band alignment (HSE06, as a correction to r²SCAN+rVV10) run on Pb2UO5 (C2/c), (001) surface, against: water finished: margin for making hydrogen at pH 7 by HSE06 = 1.21 eV, margin for making oxygen at pH 7 by HSE06 = 0.78 eV, limiting margin for splitting neutral water by HSE06 at the most stable face = 0.78 eV
HSE run on hexagonal CaCuP (P6₃/mmc) finished: theoretical least direct gap = 1.35 eV
r²SCANh run on monoclinic BaCa₁₁Si₄Se₁₀ (P2₁/m) finished: volume = 26 Å³/atom
r²SCAN run on Si2ON2 (Pbcn) finished: energy of formation = -1.8 eV/atom; vs expt.: Si2ON2 (sinoite, Cmc21): formation enthalpy = -925 kJ/mol (298.15 K)